Calculated properties

Within DFT (PBEsol), As substituting for S in Ba2SH2 in P-3m1 (1 in 6) is found to have a substitution energy of 3.33 eV.

Within HSE06 hybrid DFT, Ge substituting for Co in fluorite-type CoSi2 in Fm-3m (1 in 8) is found to have a substitution energy of 2.08 eV.

Co₂AlSi (cobalt aluminum silicide) in No. 4 was studied in r2SCAN meta-GGA, where its ρ_calc equals 6.404 g/cc, its avg. NN distance rNN equals 2.298 Å, its mean Si–neighbor distance (13 nearest neighbors) equals 2.569 Å and its mean Al–neighbor distance (13 nearest neighbors) equals 2.574 Å.

Ba₈SiGeBr₈ in No. 2 was studied in PBEsol+D3(BJ) (remark: doubtful), where its hole effective mass (harmonic mean over directions) equals 0.738 m_e.

A neutral Sn-on-Sr antisite (Sn(Sr)) in SrCu₂SnSb₂ (strontium copper tin antimonide) in No. 164 (24-atom cell, from the pure elements) was studied in r2SCAN meta-GGA, where its defect formation energy equals 3.13 eV.

The (112̄0) face of BeZnS₂ (beryllium zinc sulfide) in No. 8 (7.2 Å film) was studied in HSE06 hybrid DFT, where its ionization energy equals 6.97 eV.

A neutral O-site vacancy (V(O)) (next to 1 In, 1 Mo and 1 Sb) in MoIn₂SbO₈ in No. 65 (24-atom cell) was studied in DFT-LDA (remark: not the ground state; doubtful), where its net magnetic moment of the simulation cell (spin only) equals 0.186 Bohr magnetons and its largest local spin magnetic moment μ_spin equals 0.106 Bohr magnetons.

Within r2SCAN meta-GGA, a neutral As-on-Sb antisite (As(Sb)) (site 3 of 4) in InGa₄AsSb₄ in No. 8 (30-atom cell) is found to have an average nearest-neighbor outward relaxation at the defect site of -0.138 Å and a displacement d_max of the most displaced host atom of 0.145 Å.